{"formula": "SrThCl6", "sg": "R-3, #148", "case": "(10-10) facet, 5.9 Å film", "xc": "HSE06 hybrid DFT", "calculated minimum direct energy gap [eV]": 5.881}
{"formula": "HfNb2Ge", "sg": "Cmcm, #63", "case": "(001) facet, 6.1 Å film", "xc": "r2SCAN meta-GGA", "calculated band-gap energy [eV]": 0.0}
{"formula": "Sr2IrAuC", "sg": "P4/mmm", "case": "B substituting for C, 1 in 6", "xc": "OFR2", "remark": "doubtful: it includes the strain energy of another functional's geometry", "ΔE_sub [eV]": 0.7}
{"formula": "Mo2Pd3", "sg": "I4/mmm, #139", "case": "(110) facet, 5.8 Å film", "xc": "DFT (PBEsol)", "surface energy [J m-2]": 2.6}
{"formula": "L12 TaCo3", "sg": "Pm-3m", "case": "Bi substituting for Ta, 1 in 8", "xc": "HSEsol", "electronic DOS in a window of about ±0.4 eV centered on the Fermi energy [states/eV per atom]": 0.339}
{"formula": "TiPd2Sn", "case": "film with its surfaces parallel to the (100) planes, about 8 Å thick ({110} on the underlying tetragonal axes), with Pt for the outermost Pd", "xc": "DFT (PBEsol)", "average nearest-neighbour interatomic distance [Å]": 2.704, "z_max − z_min of the atomic positions [Å]": 6.814, "separation between a replacement atom and the closest atom in the rest of the thin film [Å]": 2.642}
{"formula": "Cd3Zn2S3Te2", "sg": "I-4m2, #119", "xc": "r2SCAN meta-GGA", "calculated width of the largest electronic gap close to EF [eV]": 1.037, "calculated gap between the highest occupied and lowest unoccupied levels [eV]": 1.037}
{"formula": "magnesium ditelluride", "sg": "Pnnm, #58", "case": "(010) facet, 7.0 Å film", "xc": "HSE06 hybrid DFT", "VBM depth below vacuum [eV]": 5.3}
{"formula": "RuIrCu2Al8", "sg": "P422, #89", "xc": "r2SCAN meta-GGA", "length of lattice vector a [Å]": 5.962, "c lattice constant [Å]": 5.099}
{"formula": "TaAu4", "sg": "C2/m, #12", "xc": "HSE06 hybrid DFT", "electronic DOS in a window of about ±0.4 eV centered on the Fermi energy [states/eV per atom]": 0.493}
{"formula": "Ca2RhGeSn", "sg": "C2/m, #12", "xc": "r2SCAN meta-GGA", "length of lattice vector a [Å]": 11.22, "cell parameter along the b axis [Å]": 4.421, "c lattice constant [Å]": 10.85}
{"formula": "Pt2Pd3Zn2", "sg": "C2/m, #12", "case": "(100) facet, 8.7 Å film", "xc": "r2SCAN meta-GGA", "work function Φ [eV]": 4.8}
{"formula": "YSc2Cu", "sg": "Cmcm, #63", "xc": "DFT (PBEsol)", "remark": "without LO-TO splitting", "ω_max(Γ) [cm-1]": 246}
{"formula": "Mg4SnSe3Te2", "sg": "Cm, #8", "xc": "r2SCAN meta-GGA", "onset energy of strong light absorption (abs. coeff. 10/μm) [eV]": 2.185, "reflectivity at 589 nm [%]": 35.66, "index of refraction n for 589 nm light": 3.942, "imaginary part of the refractive index at 589 nm": 0.291, "index of refraction n for 193 nm light": 1.948, "imaginary part of the refractive index at 193 nm": 2.170}
{"formula": "TaWN2", "sg": "Cmc21", "case": "(110) surface, 8.1 Å film", "xc": "r2SCAN+SOC", "electronic DOS in a window of about ±0.2 eV centered on the Fermi energy [states/eV per atom]": 0.351}
{"formula": "Nb3VB4", "sg": "Cm", "xc": "AM05", "remark": "doubtful: it includes the strain energy of another functional's geometry", "energy relative to the composition-weighted average of NbB and VB in their Cmcm forms [meV/atom]": 43.33}
{"formula": "Ca2Ru2O7", "sg": "I41/amd, #141", "xc": "rev-vdW-DF2", "electronic DOS in a window of about ±0.4 eV centered on the Fermi energy [states/eV per atom]": 0.703}
{"formula": "Au8Zn2Sn", "sg": "C2/m, #12", "case": "(100) facet, 14.1 Å film", "xc": "vdW-DF-cx", "remark": "doubtful: it includes the strain energy of another functional's geometry", "surface energy [J m-2]": 1.7}
{"formula": "Ba3Cu2O6", "sg": "I4/mmm, #139", "case": "(101) facet, 11.5 Å film", "xc": "vdW-DF-cx", "work function Φ [eV]": 4.3}
{"formula": "LiYS2", "sg": "I41/amd, #141", "case": "(001) facet, 11.0 Å film", "xc": "HSE06 hybrid DFT", "electron affinity [eV]": 2.7}
{"formula": "In5GaP2As4", "sg": "P3m1, #156", "xc": "HSE12s", "calculated width of the largest electronic gap close to EF [eV]": 0.479, "calculated gap between the highest occupied and lowest unoccupied levels [eV]": 0.479}
{"formula": "Y2MnAuC", "sg": "P4/mmm, #123", "case": "oxygen substituting for carbon, 1 in 6", "xc": "r2SCAN meta-GGA", "remark": "doubtful: the result may have an error that comes from the set-up or the analysis", "largest local spin magnetic moment μ_spin [μ_B]": 3.201}
{"formula": "RbTe", "sg": "P-62m, #189", "case": "neutral interstitial hydrogen, 36-atom cell", "xc": "HSE06 hybrid DFT", "calculated gap between the highest occupied and lowest unoccupied levels [eV]": 0.000}
{"formula": "Y2FeIrGa4", "sg": "Amm2, #38", "case": "(110) facet, 8.9 Å film", "xc": "DFT (PBEsol)", "remark": "not the ground state", "surface energy [J m-2]": 1.8}